Simulation summary

Sc2Bi3Sb3S12 in R3
functional: LDA
volume: 25 Å³/atom

MgCd5Se6 in R3
functional: SevenNet-l3i5+D3(BJ) (machine-learned potential)
volume: 28 Å³/atom